[HSE] Li₄Zn₂SiGeS₈ (C2, No. 5) (remark: doubtful: it includes the strain energy of another functional's geometry): energy of mixing from Li2ZnSiS4 and Li2ZnGeS4 in the I-4 structure = 0.598 meV/atom